Simulation summary

Compound  Symmetry  Case  Theory  Remark  Result
AuSn₂Sb  R3m  -  HSE06  -  mean density of states in a window of roughly ±0.2 eV centred on EF 0.436 states/eV per atom; ⟨vF⟩ 9.794 10⁵ m/s
Sc₅GaTe₄  I4/m  -  MACE-MPA-0 (machine-learned potential)  -  lowest ω_opt(Γ) (< 0 if imaginary) 60.05 cm⁻¹
Nb₃Se₂  -  point defect V_Nb[0] (10-fold site) in a sheet, in the niobium-rich limit, using a cell of 45 atoms  LDA  doubtful: it includes the strain energy of another functional's geometry  E_f 2.30 eV
LiAgCl₂  P-4m2  point defect Te_Cl, 1 in every 16 substituted  r2SCAN+D4  -  total spin moment per cell 1 Bohr magnetons; largest atomic spin magnetic moment 0.399 Bohr magnetons
V₈Mo₄Cr  C2/m  (110) surface, 7.6 Å thick film  optPBE-vdW  doubtful: it includes the strain energy of another functional's geometry  E_surf 3.01 J m⁻²
SrIn5  P6/mmm  (11-20) surface, 10.3 Å film  HSE06  -  calculated electronic band gap 0.00 eV
Ba₂CaIn₂Sb₄  C2/m  (010) surface, 7.7 Å thick film  HSEsol+SOC  -  calculated electronic band gap 0.00 eV
La₆RhTe₂  P31m  -  r2SCAN  -  mean density of states in a window of roughly ±0.4 eV centred on EF 0.991 states/eV per atom
Sc₄P₃Te  P6₃/mmc  point defect Teᵢ[0], 48-atom host supercell  r2SCAN  -  maximum host-atom displacement 2.528 Å
KNaS  Pnma  point defect Br_S, 1 in every 8 substituted  r2SCAN+rVV10  -  calculated maximum bandgap in the neighbourhood of the Fermi energy 2.824 eV; calculated gap between the highest occupied and lowest unoccupied levels 0.000 eV
Co₂FeSi  Fm-3m  point defect Al_Co, 1 in every 16 substituted  HSE06  -  mean density of states in a window of roughly ±0.4 eV centred on EF 0.111 states/eV per atom; electron spin polarization in an energy window around EF 88.89 %; total spin moment per cell 48 Bohr magnetons; largest atomic spin magnetic moment 3.348 Bohr magnetons
Ba2CuGe2O7  P-421m  -  HSE06  -  largest atomic spin magnetic moment 0.780 Bohr magnetons
Au₅In₃  Cmcm  -  r2SCAN  -  mean density of states in a window of roughly ±0.4 eV centred on EF 0.296 states/eV per atom
NiTa₂S₆  C2/m  -  MACE-MPA-0 (machine-learned potential)  doubtful: it includes the strain energy of another functional's geometry  formation enthalpy -0.82 eV atom⁻¹
Ca₂NiTe₄O₁₀Cl₂  P-1  point defect V_O[0] (site 5 of 5), 38-atom cell, chemical potentials of the pure elements  r2SCAN  -  E_f 3.42 eV
YGaI  P-3m1  2D sheet, thickness of 2 layers  SG4  -  vacuum work function 4.08 eV